{"formula": "InCaN", "sg": "P4/nmm", "case": "on the lattice of SrInN", "xc": "PET-MAD-S 1.6 (machine-learned potential)", "lowest ω_opt(Γ) (< 0 if imaginary) [cm⁻¹]": 76.06}
{"formula": "CaSrS2O8", "sg": "P-3m1", "xc": "MACE-MPA-0 (machine-learned potential)", "lowest ω_opt(Γ) (< 0 if imaginary) [cm⁻¹]": -77.53}
{"formula": "h-BN", "sg": "P63/mmc", "case": "+4.5% shear strain between [0001] and [1-100]", "xc": "r2SCAN+rVV10", "lowest ω_opt(Γ) (< 0 if imaginary) [cm⁻¹]": 49.95}
{"formula": "BaZn2InSn", "sg": "I-4m2", "xc": "HSE", "lowest ω_opt(Γ) (< 0 if imaginary) [cm⁻¹]": 74.80}
{"formula": "L12 AgPt3", "sg": "Pm-3m", "case": "+2.4% biaxial strain in the (001) plane", "xc": "GGA-PBEsol", "lowest ω_opt(Γ) (< 0 if imaginary) [cm⁻¹]": 104.6}
{"formula": "Cd3SSe2", "sg": "P3m1", "xc": "MACE-MPA-0 (machine-learned potential)", "lowest ω_opt(Γ) (< 0 if imaginary) [cm⁻¹]": 21.23}
{"formula": "Ta2TiCo9", "sg": "P-3m1", "case": "+1.5% biaxial strain in the (0001) plane", "xc": "r²SCAN", "lowest ω_opt(Γ) (< 0 if imaginary) [cm⁻¹]": 103.6}
{"formula": "RuBaAs", "sg": "P4/nmm", "xc": "GGA-PBEsol", "lowest ω_opt(Γ) (< 0 if imaginary) [cm⁻¹]": 64.77}